DFT results

formula; symmetry; functional; remark; ΔEf [eV/atom]; observed
Ge2Sb4Se3Te5; R3m, no. 160; r2SCAN+rVV10; -; -0.14; -
CoNi4Cu2; C2/m; PBEsol; -; 0.04; -
HfMoN2; Pnma, no. 62; PBEsol; -; -1.27; -
K3NaCu4S4; C2/m, no. 12; PET-MAD-S 1.6+D3(BJ) (machine-learned potential); -; -0.89; -
Ti7Fe4Co2; C2/m, no. 12; PBEsol; -; -0.30; -
Rb2CaBr4; C2/m, no. 12; PBEsol; -; -2.02; -
TeO2; Fdd2; r2SCAN; -; -1.04; TeO2 (P41212): formation enthalpy -77.1 kcal/mol (298 K)
Mg4Zn3O7; Imm2, no. 44; r2SCAN+D3(BJ)-ATM; -; -2.40; -
Ba4Ag8SnBiAs6; I-42m, no. 121; optPBE-vdW; doubtful: it includes the strain energy of another functional's geometry; -0.48; -
Hf2Au3; P4/nmm; PET-OMat-S (machine-learned potential); -; -0.60; -
CsSbF4; C2, no. 5; SevenNet-0+D3(BJ) (machine-learned potential); -; -2.57; -
ScNi5Al4; P4/mmm, no. 123; HSE06; doubtful: it includes the strain energy of another functional's geometry; -0.67; -
Sc2O; I4_1/amd, no. 141; HSE06; doubtful: it includes the strain energy of another functional's geometry; -2.06; -
Pt3Cu2; P4/m; r2SCAN+SOC; doubtful: it includes the strain energy of another functional's geometry; -0.11; -
MgV2Ir3; P4/mmm, no. 123; r2SCAN; -; -0.53; -
Cd4SeTe2S; Pm, no. 6; PET-OMAD-S (machine-learned potential); -; -0.46; -
Co3Ag2; P3m1, no. 156; PBEsol; -; 0.28; -
Ir4Bi4Te3S; R3, no. 146; HSE06; -; -0.38; -
VGa2Al8; P-1, no. 2; PBEsol; -; -0.06; -
TiNbCo16; C2/m, no. 12; mBEEF; doubtful: it includes the strain energy of another functional's geometry; -0.12; -
Cs2CaI4; I4/mmm; SevenNet-0 (machine-learned potential); -; -1.72; -
Hf5Nb4C6; P1; PET-OMAD-S (machine-learned potential); -; -0.75; -
Sc2PdZn6; C2/m, no. 12; BLYP; doubtful: it includes the strain energy of another functional's geometry; -0.31; -
Mg2CdHgSe4; I-42m, no. 121; PBEsol; -; -0.79; -
ordered Sn0.25Si0.75; P1, no. 1; PBEsol; -; 0.19; -
GeO2; C2/m, no. 12; AM05; doubtful: it includes the strain energy of another functional's geometry; -1.48; GeO2 (phase not stated): formation enthalpy -138.7 kcal/mol (crystalline)
HfPt8; I4/mmm; r2SCAN; -; -0.56; -
Fe2Pt4Pd3; C2/m, no. 12; r2SCAN; doubtful: it includes the strain energy of another functional's geometry; -0.21; -
ZrTa2N4; Cmcm, no. 63; vdW-DF3-opt2; -; -1.46; -
tetragonal Heusler MnRh2Sb; -; PBEsol; -; -0.32; -
BeZn2Te3; P3m1, no. 156; SCAN; doubtful: it includes the strain energy of another functional's geometry; -0.44; -
Cs3PtO4; I4/mmm, no. 139; MACE-MPA-0 (machine-learned potential); -; -1.19; -